{"compound": "lutetium-doped zinc blende GaN, 33.3 at.% on the cation sublattice", "system": "stress-free, one quasi-random Ga32Lu16N48 cell", "method": "GGA-PBEsol", "remark": "not checked against measurements", "relative energy (wurtzite phase = 0) [meV per formula unit]": 56.9}
{"compound": "Ca/Si co-doped zinc-blende AlN (12.5% Ca and 12.5% Si, as fractions of cation sites)", "system": "stress-free, one quasi-random Al36Ca6Si6N48 cell", "method": "HSE06 on r²SCAN+rVV10 geometries", "remark": "not checked against measurements", "relative energy (wurtzite phase = 0) [meV per formula unit]": 31.3}
{"compound": "sphalerite-type AlN with Hf occupying 12.5% of the cation sublattice and compensating vacancies occupying 4.17% of it", "system": "stress-free, one quasi-random Al40Hf6N48 cell", "method": "r²SCAN+rVV10", "remark": "not checked against measurements", "relative energy (wurtzite phase = 0) [meV per formula unit]": 89.2}
{"compound": "(Be, Hf) co-doped layered hexagonal AlN with 16.7% Be and 16.7% Hf on the cation sites, layers held flat", "system": "stress-free, one quasi-random Al32Be8Hf8N48 cell", "method": "GGA-PBEsol", "remark": "not checked against measurements", "relative energy (wurtzite phase = 0) [meV per formula unit]": 131.5}
{"compound": "layered hexagonal (held flat) AlN with B on 8.33% of the cation sites", "system": "stress-free, one quasi-random Al44B4N48 cell", "method": "r²SCAN", "remark": "not checked against measurements", "relative energy (wurtzite phase = 0) [meV per formula unit]": 278.2}
{"compound": "rs-GaN with 8.33 cation% Ca and 8.33 cation% Ge", "system": "stress-free, one quasi-random Ga40Ca4Ge4N48 cell", "method": "HSE06 on r²SCAN+rVV10 geometries", "remark": "the same calculation in r2SCAN+rVV10 missed its lab check", "relative energy (wurtzite phase = 0) [meV per formula unit]": 774.0}
{"compound": "Al₀.₆₇Sc₀.₃₃N in the flat-layer P6_3/mmc-type hexagonal structure (planarity imposed), 16.7% of cation sites occupied by B", "system": "stress-free, one quasi-random Al24Sc16B8N48 cell", "method": "r²SCAN", "remark": "not checked against measurements", "relative energy (wurtzite phase = 0) [meV per formula unit]": 190.4}
{"compound": "(Mg, Nb) co-doped layered hexagonal GaN with 8.33% Mg and 4.17% Nb on the cation sites, layers held flat", "system": "stress-free, one quasi-random Ga42Mg4Nb2N48 cell", "method": "LDA", "remark": "not checked against measurements", "relative energy (wurtzite phase = 0) [meV per formula unit]": 381.3}
{"compound": "layered hexagonal (held flat) GaN with Mg on 2.08% of the cation sites and O on 2.08% of the anion sites", "system": "stress-free, one quasi-random Ga47MgN47O cell", "method": "GGA-PBEsol", "remark": "not checked against measurements", "relative energy (wurtzite phase = 0) [meV per formula unit]": 447.0}
{"compound": "Mg/Ti co-doped zinc-blende GaN (12.5% Mg and 12.5% Ti, as fractions of cation sites)", "system": "stress-free, one quasi-random Ga36Mg6Ti6N48 cell", "method": "r²SCAN+rVV10", "remark": "not checked against measurements", "relative energy (wurtzite phase = 0) [meV per formula unit]": 3.0}
{"compound": "(Zn, Hf) co-doped layered hexagonal AlN with 8.33% Zn and 8.33% Hf on the cation sites, layers held flat", "system": "stress-free, one quasi-random Al40Zn4Hf4N48 cell", "method": "r²SCAN", "remark": "not checked against measurements", "relative energy (wurtzite phase = 0) [meV per formula unit]": 195.8}
{"compound": "Al₀.₈₃Sc₀.₁₇N in the flat-layer P6_3/mmc-type hexagonal structure (planarity imposed), 16.7% of cation sites occupied by Ga", "system": "stress-free, one quasi-random Al32Sc8Ga8N48 cell", "method": "GGA-PBEsol", "remark": "not checked against measurements", "relative energy (wurtzite phase = 0) [meV per formula unit]": 167.9}
{"compound": "Ca/Zr co-doped zinc-blende GaN (25% Ca and 25% Zr, as fractions of cation sites)", "system": "stress-free, one quasi-random Ga24Ca12Zr12N48 cell", "method": "LDA", "remark": "not checked against measurements", "relative energy (wurtzite phase = 0) [meV per formula unit]": 105.9}
{"compound": "La-doped rocksalt AlN with 8.33% of the cation sites substituted", "system": "stress-free, one quasi-random Al44La4N48 cell", "method": "r²SCAN", "remark": "the same calculation in r2SCAN+rVV10 missed its lab check", "relative energy (wurtzite phase = 0) [meV per formula unit]": 471.4}
{"compound": "sphalerite-type Al₀.₇₅Sc₀.₂₅N with Si occupying 12.5% of the cation sublattice and compensating vacancies occupying 4.17% of it", "system": "stress-free, one quasi-random Al28Sc12Si6N48 cell", "method": "r²SCAN", "remark": "not checked against measurements", "relative energy (wurtzite phase = 0) [meV per formula unit]": 84.2}
{"compound": "layered hexagonal (held flat) GaN with Mg on 12.5% of the cation sites and compensating vacancies on 4.17% of the N sites", "system": "stress-free, one quasi-random Ga42Mg6N46 cell", "method": "r²SCAN+rVV10", "remark": "not checked against measurements", "relative energy (wurtzite phase = 0) [meV per formula unit]": 355.1}